Calculated properties

The complex formed by B at the C position and B at the C position in 3C-SiC (F$\bar{4}$3m, no. 216) (3C polytype, charge +1, spin 1/2, about Cs symmetry, nucleus: C with 4 Si at 1.85 to 1.89 Å, 3.01 Å from the atom with the most spin) was studied in HSE06 (remark: probably depends on the cell's size), where its smallest-magnitude principal value of the ¹³C hyperfine tensor equals 1.25 MHz, its ¹³C hyperfine principal value A$_2$ (intermediate in magnitude) equals 1.76 MHz, its principal ¹³C hyperfine coupling constant of largest magnitude equals 12.9 MHz and its core-polarization contribution to the ¹³C isotropic hyperfine coupling constant equals -4.63 MHz. Within HSE06, substitutional Ni in C (Fd$\bar{3}$m, no. 227) (charge -1, spin 3/2, about Td symmetry, nucleus: C with 4 C at 1.52 to 1.55 Å, 3.92 Å from the atom with the most spin, mean of 12 alike) is found to have a smallest-magnitude principal value of the ¹³C hyperfine tensor of 6.96 MHz, a ¹³C hyperfine principal value A$_2$ (intermediate in magnitude) of 6.97 MHz, a principal ¹³C hyperfine coupling constant of largest magnitude of 10.0 MHz and a core-polarization contribution to the ¹³C isotropic hyperfine coupling constant of -0.79 MHz. Within HSE06, the complex formed by Al at the Zr position and C at the O position in monoclinic ZrO$_2$ (charge +2, spin 1/2, on the O site with 3 Zr at a mean 2.09 Å, about C1 symmetry, nucleus: C with 2 O at 1.34 to 1.38 Å, 1 Al at 1.94 Å and 1 Zr at 2.63 Å, part of the defect and with the most spin) is found to have a smallest-magnitude principal value of the ¹³C hyperfine tensor of -0.32 MHz, a ¹³C hyperfine principal value A$_2$ (intermediate in magnitude) of 3.25 MHz, a principal ¹³C hyperfine coupling constant of largest magnitude of 160 MHz and a core-polarization contribution to the ¹³C isotropic hyperfine coupling constant of -58.3 MHz.